Calculated properties

formula, symmetry, system, method, remark, result
GaN (gallium nitride), -, "Li-B pair (Li_Ga–B_Ga), charge -2, C1 symmetry, local vibrational mode: the 7th highest of 8 found about its light atoms, in a phonon gap", r2SCAN, "its lab check passed, but had no case like this; further local modes may be missing", change in harmonic wavenumber when the defect's boron-11 atom is replaced by boron-10 3.2 cm⁻¹
wurtzite ZnO, P63mc, "Na on Zn's site next to Si on Zn's site, charge +1, C1 symmetry, local vibrational mode: the 2nd highest of 4", r2SCAN, "its lab check passed, but had no case like this", ²⁸Si→³⁰Si isotope shift of the harmonic frequency for the defect's Si atom -12.1 cm⁻¹; ¹⁶O → ¹⁸O isotope shift of the harmonic frequency for an O atom 1.67 Å from the defect Si atom -15.8 cm⁻¹